formula & space group & system & theory & remark & result \\
\hline
tetragonal Ir3ZnGa2 & #123 & - & r2SCAN+SOC & doubtful: it includes the strain energy of another functional's geometry & formation energy -0.39 eV/atom \\
Cd2Hg2SSeTe2 & Cmm2 & - & TPSS & doubtful: it includes the strain energy of another functional's geometry & formation energy -0.29 eV/atom \\
LaRhTe & F-43m & - & r2SCAN meta-GGA & - & volume 25.5 Å³/atom \\
tetragonal CaLa2InS & #123 & - & HSE06 hybrid DFT & without LO-TO splitting & highest zone-center phonon frequency 390 cm-1 \\
orthorhombic TaIrCu & #44 & - & SOGGA & - & density of states within about 0.2 eV of the Fermi level 0.525 states/eV per atom; mean Fermi velocity 4.662 10⁵ m/s; Drude plasma energy (mean over directions) 4.878 eV; resistivity times mean free path, ρλ (mean over directions) 11.02 10⁻¹⁶ Ω m² \\
Cd2SiS4 & I-42m & +1% uniaxial strain along [100] & DFT-LDA & - & energy relative to the unstrained cell 0.168 meV/atom; uniaxial stress, positive in tension 0.302 GPa \\
hexagonal NbIrCo & #194 & - & r2SCAN+SOC & - & density of states within about 0.2 eV of the Fermi level 0.740 states/eV per atom \\
monoclinic Ti2SSeTe2 & #6 & - & HSE06 hybrid DFT & - & computed band gap 0.00 eV \\